ordered Ba₀.₅Sr₀.₅CO₃ [P2₁/m] | r2SCAN meta-GGA (remark: doubtful) | orientationally averaged effective hole mass (harmonic average) 2.908 m₀
BeHg₃S₄ [I4̄2m] | GGA-PBEsol | orientationally averaged effective hole mass (harmonic average) 0.163 m₀ | modulus of rigidity (Hill average) 23.04 GPa | E_Hill 62.12 GPa | stiffness matrix element C11 87.82 GPa | stiffness matrix element C12 58.90 GPa
In₃Ga₃AlP₇ [R3m] | r2SCAN meta-GGA | orientationally averaged effective hole mass (harmonic average) 0.289 m₀
Cs₅AuO₂Te [P4/mmm] | optB88-vdW (remark: doubtful) | orientationally averaged effective hole mass (harmonic average) 1.801 m₀
KLa2RuO6 [C2/m] | HSEsol (remark: not the ground state) | orientationally averaged effective hole mass (harmonic average) 2.692 m₀ | largest on-site spin moment 1.835 μB
Rb4IrO4 [C2/m] | HSE06 hybrid DFT (remark: doubtful) | orientationally averaged effective hole mass (harmonic average) 7.487 m₀
TiAuIn [F-43m] | r2SCAN meta-GGA | orientationally averaged effective hole mass (harmonic average) 0.932 m₀
NaCaCdSb [F4̄3m] | GGA-PBEsol (remark: doubtful: the gap is so narrow that the bands may be inverted) | orientationally averaged effective hole mass (harmonic average) 0.709 m₀
ScBi₃Se₄Te₂ [Cm] | rVV10 | orientationally averaged effective hole mass (harmonic average) 0.437 m₀
Ca2MgTe3 [Cmcm] | optB88-vdW | orientationally averaged effective hole mass (harmonic average) 0.349 m₀
In₆P₂As₃Sb [P4̄m2] | AK13 | orientationally averaged effective hole mass (harmonic average) 0.165 m₀
InMnGaF₆ [P312] | GGA-PBEsol | orientationally averaged effective hole mass (harmonic average) 3.608 m₀ | modulus of rigidity (Hill average) 11.52 GPa | E_Hill 31.32 GPa | stiffness matrix element C11 75.24 GPa | stiffness matrix element C12 49.09 GPa | stiffness matrix element C13 24.00 GPa
ordered GaP₀.₂As₀.₈ [I4̄] | DFT-LDA | orientationally averaged effective hole mass (harmonic average) 0.097 m₀ | modulus of rigidity (Hill average) 48.00 GPa | E_Hill 119.2 GPa | stiffness matrix element C11 131.4 GPa | stiffness matrix element C12 44.41 GPa
SrCaMgN₆C₆O₆ [R3] | r2SCAN+D3(BJ)-ATM | orientationally averaged effective hole mass (harmonic average) 2.694 m₀ | frequency of the highest optical mode at Γ in the computed cell 1580 1/cm | enthalpy of mixing ΔH_mix from the R3̄ end members Ca₂MgN₆C₆O₆ and Sr₂MgN₆C₆O₆ 2.280 meV/atom
NaRuF6 [P312] | HLE17 (remark: doubtful) | orientationally averaged effective hole mass (harmonic average) 6.857 m₀
AgAuTlBiCl6 [R3] | DFT-LDA (remark: doubtful) | orientationally averaged effective hole mass (harmonic average) 4.219 m₀
MgZnSn2O6 [Imm2] | GGA-PBEsol (remark: doubtful) | orientationally averaged effective hole mass (harmonic average) 1.321 m₀
TiP₂S₆ [R3] | DFT-LDA | orientationally averaged effective hole mass (harmonic average) 1.004 m₀
CsKAuSb [Ama2] | r2SCAN meta-GGA (remark: doubtful) | orientationally averaged effective hole mass (harmonic average) 1.325 m₀
Zn₂Al₂Se₅ [P3̄m1] | PBEsol+D3(BJ) (remark: doubtful: the gap is so narrow that the bands may be inverted) | orientationally averaged effective hole mass (harmonic average) 0.521 m₀
AsP₅ [Cm] | HSE06+D3(BJ) | orientationally averaged effective hole mass (harmonic average) 0.389 m₀
LiAgIn₂Se₂S₂ [C2] | GGA-PBEsol | orientationally averaged effective hole mass (harmonic average) 0.314 m₀ | modulus of rigidity (Hill average) 15.04 GPa | E_Hill 40.56 GPa | frequency of the highest optical mode at Γ in the computed cell 366.7 1/cm | enthalpy of mixing ΔH_mix from the I4̄ end members LiAgIn₂S₄ and LiAgIn₂Se₄ 1.834 meV/atom | ν_VRH 0.348
ordered Ba₀.₅Sr₀.₅ScTe₃ [Cm] | GGA-PBEsol (remark: doubtful) | orientationally averaged effective hole mass (harmonic average) 0.548 m₀
ordered In₀.₅Ga₀.₅Y₂N₃ [Cm] | GGA-PBEsol | orientationally averaged effective hole mass (harmonic average) 0.475 m₀ | modulus of rigidity (Hill average) 45.40 GPa | E_Hill 122.2 GPa | ν_VRH 0.345 | vL (polycrystal) 5.889 km/s